Simulation summary

crystal	symmetry	functional	result
CsLiNbF6	P312	DFT-HSE06	calculated minimum direct band gap 2.44 eV
TiCoPt2	I4/mmm	DFT-r2SCAN	ρ × λ (worst axis) 17.2 ×10⁻¹⁶ Ω m²; spin polarization P of the electric current 11 %
Sr2Pt4In3Sb	P-4m2	DFT-r2SCAN	5s-projected electron count per Sb site in the occupied bands 1.6; mean energy of the filled antimony 5s states measured from the Fermi level -9.99 eV; 5p-projected electron count per Sb site in the occupied bands 3.5; mean energy of the filled antimony 5p states measured from the Fermi level -3.74 eV
SrBiSe3	P212121	r2SCAN+rVV10	m_e*[100] 0.14 mₑ; electron effective mass along c 1.6 mₑ; electron effective mass m_e* along the b direction 7.2 mₑ
HfNi4Al8	I4/mmm	DFT-r2SCAN	DOS at E_F with SOC 0.43 per eV per atom; E_coh with spin-orbit coupling 4.65 eV per atom
LiNpCl6	R-3	r2SCAN+rVV10 shifted to the HSE06 gap	n(0) 1.96; clamped-ion dielectric permittivity ε(∞) 3.83; n(589 nm) 2.05; optical anisotropy Δn in the long-wavelength limit 0.006; birefringence at 589 nm 0.010; threshold energy for direct absorption of 1 per micrometer 2.60 eV
La2CoO5	P1	r2SCAN+U	G 42.5 GPa; E 110 GPa; negative ratio of transverse to axial strain 0.30; ρ_calc 5.66 g/cm^3; bulk modulus −V(∂P/∂V) 92.0 GPa; universal anisotropic index 0.18
Pt2Cu5Au2	C2/m	DFT-r2SCAN	Drude plasma frequency 5.82 eV; rms Fermi velocity ⟨v_F²⟩^(1/2) 6.82 ×10⁵ m/s; ρλ 10.8 ×10⁻¹⁶ Ω m²; minimum plasma frequency 5.30 eV; max. plasma freq. 6.53 eV; ρλ along the most favorable axis 7.83 ×10⁻¹⁶ Ω m²
KAgCoCl5	C2/c	r2SCAN+U+rVV10	Co–Cl nearest-neighbor distance 2.26 Å; Ag–Cl nearest-neighbor distance 2.39 Å; K–Cl nearest-neighbor distance 3.12 Å
CrTi2Se6	C2/m	r2SCAN+rVV10	3d-projected electron count per Cr site in the occupied bands 4.8; mean energy of the filled chromium 3d states measured from the Fermi level -2.03 eV; 3d-projected electron count per Ti site in the occupied bands 2.7; mean energy of the filled titanium 3d states measured from the Fermi level -2.58 eV; 4p-projected electron count per Se site in the occupied bands 4.4; mean energy of the filled selenium 4p states measured from the Fermi level -2.59 eV
Sr2SnSe4	P21/c	r2SCAN+rVV10 shifted to the HSE06 gap	n(0) 2.50; clamped-ion dielectric permittivity ε(∞) 6.23; n(589 nm) 2.83; optical anisotropy Δn in the long-wavelength limit 0.170; birefringence at 589 nm 0.374; threshold energy for direct absorption of 1 per micrometer 2.18 eV
C12H8MnN8	P21	r2SCAN+rVV10	B/G ratio 3.29; compressional wave velocity 3.67 km s⁻¹; transverse sound velocity 1.71 km s⁻¹; Debye sound velocity v_D 1.92 km s⁻¹; Debye temp. 262 K; lower limit of lattice thermal conductivity 0.83 W/m-K
Ca2Pd5Cu5	Pmmm	DFT-r2SCAN	volume per atom 16.2 Å^3/atom
MgAlO(PO4)	P21/c	DFT-r2SCAN	main component V_zz of the EFG tensor at Mg 0.67 ×10²¹ V/m²; asymmetry parameter of the electric field gradient at Mg 0.17; magnitude of C_Q(Mg) 3.21 MHz; Mg NQR frequency ν_NQR (highest line) 0.958 MHz; main component V_zz of the EFG tensor at Al 1.60 ×10²¹ V/m²; asymmetry parameter of the electric field gradient at Al 0.28
SrNbF6	R-3m	DFT-r2SCAN	in-plane (ab) electron effective mass 7.6 mₑ; electron effective mass along c 8.2 mₑ
SrPdPtSn2	P4/nmm	DFT-r2SCAN	volume-normalized absorption cross section of a small nanosphere in water (400–700 nm) 35 μm²/μm³; volume-normalized absorption cross section of a small nanosphere in water (700–1350 nm) 4.4 μm²/μm³